* Ge vacancy near the interface of SiO2 on relaxed Si0.75Ge0.25(001), in the Si$_{0.75}$Ge$_{0.25}$, 7.9 Å away from interface 1, site bonded to 1 germanium and 3 silicon atoms: r2SCAN (remark: one site in one model; not converged with the cell's size; the same calculation in HSE06 missed its lab check) effective correlation energy U (negative for negative-U behavior), charge state -1 0.38 eV, effective correlation energy U (negative for negative-U behavior), charge state -2 0.48 eV, effective correlation energy U (negative for negative-U behavior), charge state -3 0.21 eV
* pristine Ru(0001), Cl atom (in BCl2; bonded to B, and to Ru of the surface; one of 2 alike) of reacted BCl3 (split into BCl2 (on Ru) and Cl (on Ru)), coverage 0.99 × 10¹⁴ cm⁻²: r2SCAN ΔSCF on r2SCAN+rVV10 geometries (remark: its lab check passed, but had no case like this; other products may be lower) binding energy of the Cl 2p3/2 photoemission line (zero at the Fermi level, calibrated using one measured line) 199.12 eV
* bare Mo(110) surface, reaction [C2H5S]* + Mo(CO)6 → [C2H5S]Mo(CO)5* + CO at a full inhibitor layer of ethanethiol (bound by EtSH → C2H5S* + ½ H2; 5.9 per nm²), 1.54 nm² supercell, gas pressure 10 Pa: transition-state theory on optB88-vdW//r2SCAN+rVV10 (remark: not checked against measurements; from a constrained structure, not a true saddle; the final products' energy is unknown; with estimated vibrations) log10 of the site-normalized net reaction rate in s⁻¹ at 150 °C, with competing channels neglected -46.0, log10 of the site-normalized net reaction rate in s⁻¹ at 250 °C, with competing channels neglected -37.9, log10 of the site-normalized net reaction rate in s⁻¹ at 350 °C, with competing channels neglected -32.4
* adsorbed atomic Cl on AlN(10$\bar{1}$0) with all top Al sites NH$_{2}$-terminated and all top N sites H-terminated (one per site), coverage of 1.08 × 10¹⁴ cm⁻²: ωB97M-V//r2SCAN+rVV10 (remark: not checked against measurements) adsorption energy (negative if bound) -1.15 eV, binding energy relative to ½ Cl$_{2}$ (negative = more stable than ½ Cl$_{2}$) 0.10 eV
* bare W(110), Si atom (in C5H16NSi2; bonded to N and 3 C) of reacted SiMe3(NHSiMe3) (split into C5H16NSi2 (on W) and CH3 (on W)), coverage 0.88 per nm²: r2SCAN ΔSCF on r2SCAN+rVV10 geometries (remark: not checked against measurements; other products may be lower) core-level Si 2p3/2 binding-energy shift (relative to Si bonded to N and 3 C in gaseous SiMe3(NHSiMe3), after adding the adsorbate-free surface's work function) 0.07 eV, initial-state part of the Si 2p3/2 shift (relative to Si bonded to N and 3 C in gaseous SiMe3(NHSiMe3), after adding the adsorbate-free surface's work function) 1.84 eV, final-state (screening) part of the Si 2p3/2 shift (relative to Si bonded to N and 3 C in gaseous SiMe3(NHSiMe3), after adding the adsorbate-free surface's work function) -1.77 eV
* the reaction HCHO* → CH2* + O* on Al-terminated Al3Ti(110): harmonic transition-state theory on RPBE//rev-vdW-DF2 decadic logarithm of the forward rate coefficient in s⁻¹ at 200 °C 8.7, decadic logarithm of the forward rate coefficient in s⁻¹ at 300 °C 9.6, decadic logarithm of the forward rate coefficient in s⁻¹ at 400 °C 10.1, log10 of the site-normalized backward rate constant in s⁻¹ at unit coverages, 300 °C -6.1, log10 of the probability of reaction per surface impingement from the gas at 300 °C -1.3
* Co(CH$_{2}$CHCH$_{2}$)(CO)$_{3}$ adsorbed on the (111) facet of CoSi$_{2}$ with Si as the terminating layer: rev-vdW-DF2 (remark: this method missed its lab check on binding energies; an adsorbed state has a lower form, perhaps behind a barrier) ΔG$_{ads}$ (harmonic approximation, 200 °C, 10 Pa) 0.77 eV, ΔG$_{ads}$ (harmonic approximation, 300 °C, 10 Pa) 1.03 eV, ΔG$_{ads}$ (harmonic approximation, 400 °C, 10 Pa) 1.29 eV
* substitutional defect Ir_Pt in an unsupported 1T-PtS$_{2}$ sheet one monolayer thick: r2SCAN+rVV10 (remark: such values missed their lab check) donor level (+/0) above E$_{v}$ -0.15 eV, donor level (+/0) below E$_{c}$ 2.21 eV, ε(+1/0) − E$_{vac}$ -6.83 eV, acceptor level (0/-) above E$_{v}$ 0.93 eV, acceptor level (0/-) below E$_{c}$ 1.13 eV, ε(0/-1) − E$_{vac}$ -5.75 eV
* Si3N4 on the polar faces of GaN, N atom (bonded to 2 Si at 1.74 to 1.75 Å and 1 Ga at 1.92 Å; 3.0 Å from the defect's centre; 1.1 Å into the amorphous Si3N4 from the interface at the Ga face (0001) of GaN) at an N vacancy (charge 0; spin moment 1 μB; 1.4 Å into the GaN from the interface at the Ga face (0001) of GaN) in a stack: HSE06 ΔSCF (remark: atoms' shifts narrowly missed their lab check; one small model of the interface; the mean of any spin-split line; includes this model's interface dipole) ΔE$_{B}$(N 1s) with respect to the mean E$_{B}$ inside the GaN without the defect -0.25 eV
* an extra Na atom in amorphous Ta2O5, Fermi level at mid-gap: PBEsol on r2SCAN geometries (remark: not checked against measurements; a learned potential made the glass) lowest-energy charge state 1 e
* Al(110) + 1.1 F/nm² (adsorbed on the bare surface), 0.90 nm² supercell: r2SCAN+rVV10 number of cleaved back bonds in the supercell 0.0
* amorphous oxide with a metal composition of In:Ga:Zn = 1:3:2, Ga atom (neighbours O at 1.83, 1.85 and 1.86 Å; nearest metal Ga at 3.02 Å; 1.81 Å from the defect) at an O vacancy (charge +1; the missing O was bonded to 2 Ga and 1 Zn; nearest metals Ga at 1.8 Å, Ga at 1.9 Å, Zn at 2.7 Å, Ga at 3.5 Å and Zn at 3.6 Å): r2SCAN (remark: a learned potential made the glass; this form is never the stable one in HSE06) s-like net spin within the atom's PAW radius 0.044 electrons, p spin population ρ$_{p}$ inside the atom's PAW sphere 0.075 electrons, d spin density integrated over the atom's PAW sphere 0.012 electrons
* oxidative addition step Ir(acac)(CO)$_{2}$ (g) + NH$_{3}$ (g) → IrH(acac)(NH$_{2}$)(CO)$_{2}$ (g), acac: acetylacetonate: PBE0-D3(BJ)//ωB97X-D3(BJ) (remark: the same calculation in ωB97M-V missed its lab check on transition metals' reaction enthalpies; the path may end in a higher isomer of the product) ΔH$_{rxn}$ at 298 K 93.2 kJ mol⁻¹
* gaseous SnMe2I, name: iododimethyltin: ωB97M-V//ωB97X-D3(BJ) contribution of tin 5p atomic orbitals to the molecular orbital that loses an electron on vertical ionization 47 %, contribution of tin 5s atomic orbitals to the molecular orbital that loses an electron on vertical ionization 16 %, contribution of iodine 5p atomic orbitals to the molecular orbital that loses an electron on vertical ionization 15 %, contribution of carbon 2p atomic orbitals to the molecular orbital that loses an electron on vertical ionization 13 %, contribution of hydrogen 1s atomic orbitals to the molecular orbital that loses an electron on vertical ionization 4 %, RMS radius of the orbital vacated by vertical ionization 2.1 Å
* InGaZnO$_{4}$ (amorphous, bare surface), surface Ga atom (bonded to 3 O, and to C of the adsorbate; 1.8 Å below the adsorbate-free surface's top heavy atom) beside intact adsorbed CO, coverage 0.86 × 10¹⁴ cm⁻²: HSE06 ΔSCF on r2SCAN+rVV10 geometries (remark: its lab check passed, but had no case like this; one small patch, and a learned potential made the glass; a bond of the surface opens) XPS chemical shift of Ga 2p3/2 from the substrate component -0.19 eV
* gaseous RhOBr, name: bromooxorhodium: PBE0-D3(BJ)//ωB97X-D3(BJ) (remark: the singlet is spin-contaminated, so the true gap is probably about twice this) electronic energy difference (singlet minus triplet) 0.24 eV
* reaction Ir(Me-amd)* → Ir* + Me-amd* on Al/Ir-terminated IrAl(110), Me-amd: N,N'-dimethylacetamidinate: optB88-vdW//rev-vdW-DF2 (remark: the same calculation in rev-vdW-DF2 missed its lab check) reaction barrier measured from the adsorbed reactant 0.45 eV
* the gas-phase reaction Rh(acac)3 → Rh(acac)2 + acac, acac: acetylacetonate: a collision-limit estimate on ωB97M(2)//PBE0-D3(BJ) with Lindemann falloff (remark: not checked against measurements) lg(k$_{upper}$ / s⁻¹) at 300 °C, 100 Pa of N$_{2}$ -5.9
* bixbyite In$_{2}$O$_{3}$ (Ia$\bar{3}$, No. 206), fluorine at the oxygen position, 1×10²⁰ cm⁻³ of defects in the +1 charge state, neglecting phonon-carrier scattering: PBEsol (partly with r2SCAN force constants) + T-matrix and Boltzmann transport (remark: the same calculation in r2SCAN missed its lab check on dopants that give free carriers; the change in the bonds probably reaches beyond the atoms calculated) average mass-only phonon-defect scattering rate at 0.5 THz 1.1e-05 ns⁻¹, average mass-only phonon-defect scattering rate at 1 THz 0.00017 ns⁻¹, average mass-only phonon-defect scattering rate at 1.5 THz 0.00086 ns⁻¹, average mass-only phonon-defect scattering rate at 2 THz 0.0027 ns⁻¹, average mass-only phonon-defect scattering rate at 3 THz 0.0089 ns⁻¹, average mass-only phonon-defect scattering rate at 4 THz 0.011 ns⁻¹
* layered hexagonal (held flat) GaN with In on 33.3% of the cation sites, stress-free, one quasi-random Ga32In16N48 cell: r2SCAN (remark: not checked against measurements) a-axis length 3.438 Å, cell length c 4.880 Å
* Cs + Pt system (two neutral atoms in free space), energies in the center-of-mass system, collision at zero impact parameter, lowest state found: scalar-relativistic Hartree-Fock (remark: not checked against measurements; lacks spin-orbit coupling, which matters here) internuclear separation at closest approach for E = 1 eV 2.213 Å, internuclear separation at closest approach for E = 3 eV 2.021 Å, internuclear separation at closest approach for E = 10 eV 1.787 Å, internuclear separation at closest approach for E = 30 eV 1.552 Å, internuclear separation at closest approach for E = 100 eV 1.280 Å
* wurtzite GaN with Y on 33.3% of the cation sites, (0001) film at -2% biaxial strain, one quasi-random Ga32Y16N48 cell, lowest unconstrained path found for polarization reversal in 48 formula units: r2SCAN+rVV10 volume per cation at the transition state 26.89 Å³, (c/a)_TS 1.682, calculated band-gap energy (at the transition state) 2.31 eV
* non-crystalline Si$_{2}$N$_{2}$O, reaction Si-N + H2O → Si-OH + H-N of one molecule with one Si-N bond, in the pre-reaction complex at one representative 1.75 Å Si–N bond, attacked Si coordinated by 4 N, leaving N by 3 Si at 109° and 121° to that bond: r2SCAN+rVV10 (remark: a learned potential made the glass) leaving-group distance d(Si–N_lg) at the attacked Si 1.75 Å, Si–O_mol distance at the attacked Si 3.92 Å, distance between the O of the molecule and the transferred H 0.97 Å, leaving N–transferred H separation 3.14 Å
* gas-phase reaction SiEt(NMe2)3 → Si(NMe2)3 + Et: ωB97M(2)//PBE0-D3(BJ) bond dissociation enthalpy (BDE) at 298 K 375.3 kJ mol⁻¹
* heavily tungsten-doped β-Ga$_{2}$O$_{3}$ (C2/m) with dopants occupying 4.17% of the gallium sites (1.6×10²¹ atoms/cm³), periodically repeated neutral dopants, site with 6 O neighbors and point symmetry m, r2SCAN lattice constants of the pristine host, no SOC: LAK on r2SCAN geometries (remark: the same calculation in HSE06 missed its lab check; dopant states pin the Fermi level, so the carrier count is an estimate) Moss–Burstein shift from rigid-band filling of the pure host to the same electron concentration 0.241 eV, rigid-band electron optical effective mass of the undoped host at equal carrier density 0.303 m_e, unscreened plasma frequency ħω_p (rigid-band model of the undoped host, same electron density) 0.601 eV
* gas-phase reaction Mo(MeCp)(CO)2(NO) + NH3 → Mo(NH2)(CO)2(NO) + MeCpH: CCSD(T)//PBE0-D3(BJ) (remark: not checked against measurements; the saddle lies below the separated products; the barrier from the reactants' complex may be much higher) single-step enthalpy of the transition state relative to separated reactants at 298 K 159.1 kJ mol⁻¹
* amorphous oxide with a metal composition of In:Ga:Zn = 1:2:1, O atom (bonded to 1 In, 2 Ga and 1 Zn at 1.89 to 2.26 Å), defect-free, melt-quenched sample 4: r2SCAN with semicore states (remark: such values missed their lab check; a learned potential made the glass) ¹⁷O quadrupole coupling C_Q (eQV_zz/h) 3.93 MHz
* bare Pnma-NiSi(010) (shortest cell edge along b), Co atom (bonded to 4 C, and to 2 Si and 2 Ni of the surface) of intact adsorbed CoCp(CO)2, coverage 0.89 × 10¹⁴ cm⁻²: RPBE ΔSCF on r2SCAN+rVV10 geometries (remark: its lab check passed, but had no case like this; the thin slab distorts; the surface is metastable, as it has a lower form; partly dissociated, with a bond stretched by over 18%; its calibration, in a metal, may not carry over; a bond of the surface opens; less sure for a transition metal in a compound) binding energy of the Co 2p3/2 photoemission line (zero at the Fermi level, calibrated using one measured line) 778.83 eV
* polar Pca2₁ phase of Hf$_{0.5}$Zr$_{0.5}$O$_{2}$ with 6.25 cat.% Gd and F on 3.12% of anion sites, fully relaxed at zero stress, one Hf$_{15}$Zr$_{15}$Gd$_{2}$O$_{62}$F$_{2}$ special quasirandom structure, uniform switching path that exchanges the polar and spacer layers: LDA (remark: not checked against measurements) ferroelectric switching barrier 67.5 meV per formula unit, reaction energy of polarization switching, E$_{final}$ − E$_{initial}$, without dopant rearrangement 37.4 meV per formula unit, spontaneous polarization P$_{s}$ (half the switched charge along c) 53.5 μC/cm2
* Sr + Bi system (two neutral atoms in free space), lowest electronic state found, unrestricted calculation: scalar-relativistic r2SCAN ⟨S²⟩ at 0.8 Å 0.75, ⟨S²⟩ at 0.9 Å 0.75, ⟨S²⟩ at 1 Å 0.75, ⟨S²⟩ at 1.1 Å 0.75, ⟨S²⟩ at 1.2 Å 0.75, ⟨S²⟩ at 1.3 Å 0.75
* m-HfO$_{2}$, complex of silicon at the hafnium position and nitrogen at the oxygen position, charge -1, at a 4-fold site of O, C1 symmetry, local vibrational mode: the 2nd highest of 2: r2SCAN (remark: its lab check passed, but had no case like this; may lie within the host's longitudinal optical band) harmonic vibrational frequency shift on substituting ³⁰Si for the defect's ²⁸Si -2.7 1/cm, harmonic wavenumber shift Δν for ¹⁵N-for-¹⁴N substitution at the defect's nitrogen atom -5.9 1/cm
* diamond (111) face with all top-layer carbon atoms singly terminated by hydrogen, band of the bend of CH bonded to three C (mixed with the motion of the slab's own bonds; 32 modes per cell), 0.9 nm² surface cell: r2SCAN+rVV10 intensity-weighted mean harmonic frequency 1235 1/cm, harmonic frequency with H replaced by D 999 1/cm